orthorhombic Li2 Mo1 O4 [Cmcm] by DFT (PBE) => ΔEf -2.13 eV atom⁻¹; vs experiment: Li2 Mo1 O4 (hexagonal, R-3): formation enthalpy = -1521 kJ/mol
orthorhombic Lu1 O4 Ta1 [Cmc21] by HSE06 hybrid DFT => ΔEf -3.26 eV atom⁻¹
trigonal Cl6 Cr1 Mo1 [P-31m] by HSE06 hybrid DFT => ΔEf -1.28 eV atom⁻¹
hexagonal As1 H1 Zr1 [P63/mmc] by DFT (PBE) => ΔEf -0.82 eV atom⁻¹
cubic Ag1 Cu1 F6 Tl2 [Fm-3m] by r²SCAN+rVV10 => ΔEf -1.81 eV atom⁻¹
orthorhombic Au1 Mg2 [Pnma] by DFT (PBE) => ΔEf -0.51 eV atom⁻¹
rhombohedral P [R-3m] by optB86b-vdW => ΔEf 0.17 eV atom⁻¹; vs experiment: P (red): formation enthalpy = -17.5 kJ/mol (298.15 K)
NaTaH6 [P-6m2] by DFT (PBE) => ΔEf -0.07 eV atom⁻¹
tetragonal Ba1 La1 Te4 [P4/nbm] by DFT (PBE) => ΔEf -1.20 eV atom⁻¹
monoclinic H11 Mg2 Ta7 [Cm] by r2SCAN meta-GGA => ΔEf -0.20 eV atom⁻¹
orthorhombic Ce1 Cu1 Ga1 [Pnma] by r2SCAN meta-GGA => ΔEf -0.47 eV atom⁻¹
S4O5F8 [P1] by r²SCAN+D4 => ΔEf -1.57 eV atom⁻¹
LiMoF6 [R-3] by r2SCAN meta-GGA => ΔEf -2.86 eV atom⁻¹
PNH2F2 [P21/c] by r²SCAN+D4 => ΔEf -1.32 eV atom⁻¹
hexagonal Al5 Mo1 [P6322] by r2SCAN meta-GGA => ΔEf -0.27 eV atom⁻¹
orthorhombic Bi1 Cu1 Na2 [Cmcm] by r2SCAN meta-GGA => ΔEf -0.27 eV atom⁻¹